Simulation summary

Compound	Space group	Method	Result
orthorhombic Cu2TlBr3	Cmcm	r2SCAN+rVV10 shifted to the HSE06 gap	refractive index at 589 nm (along a) 2.23; refractive index at 589 nm (along b) 2.18; refractive index at 589 nm (along c) 2.29
YZrIn2	Cmmm	r2SCAN	net magnetic moment 0.00 μB/atom
C10H10N2O4	P-1	r2SCAN+rVV10	distance to the next valence band 0.01 eV
tetragonal SnGa2Y	P4/mmm	r2SCAN	absorption of a small sphere in water (400 to 700 nm) 11 μm²/μm³; absorption of a small sphere in water (700 to 1350 nm) 3.3 μm²/μm³